crystal	space group	case	method	D(E) averaged from about 0.4 eV below to about 0.4 eV above EF [states/eV per atom]
NiTa2Se6	-	sheet	HSE	0.137
ZrPd3Ge2	#26	Hf_Zr defect, 1 in every 4 substituted	HSEsol	0.407